an extra O atom in amorphous NbN, in one cell, at the highest saddle of the easiest endless path, with nearby atoms Nb 1.97, Nb 2.06, Nb 2.10, Nb 2.35 Å away, without zero-point energy by RPBE on rescaled r2SCAN geometries (remark: not checked against measurements; for H in metallic glasses such barriers are mostly above the measured ones; a learned potential made the glass) → permeation activation energy EP per atom relative to O2 gas in its triplet state -0.70 eV
BN (boron nitride), primary B recoil, h-BN structure, bonded to 3 N, 192-atom cell, 0 K, r2SCAN+rVV10 lattice parameters, PKA direction [-0.54 -0.46 1 0.4] in four-index notation, 43° off-bond, 0.8 Å impact parameter on the B atom 5.0 Å ahead by r2SCAN molecular dynamics (remark: not checked against measurements; there may be one vacancy fewer) → displacement threshold energy Ed for creating a Frenkel pair of any atom 31.1 eV
bare Mo(110), band of the rock of CH3 bonded to Mo and Si (the 2nd highest in wavenumber of 3 such; 2 modes per cell) at the reacting site after the step SiMe3(NMe2) → SiMe3* + NMe2*, 1.1 nm² cell by r2SCAN+rVV10 (remark: the product may have lower forms) → weight of the assigned motion in the band 76 %
4H-silicon carbide, magnesium–carbon defect pair (Mg(Si)–C(i)), 4H polytype, charge -1, spin 1/2, on the quasi-cubic site of Si, about Cs symmetry, nucleus: C with 4 Si at 1.86 to 1.90 Å, 3.03 Å from the atom with the most spin, mean of 2 alike by DD-PBE0 on HSE06 geometries → ¹³C Fermi contact term a 11.4 MHz, b(¹³C) (where A∥ = a + 2b) 1.85 MHz, net unpaired spin inside the atomic Voronoi polyhedron 0.017 electrons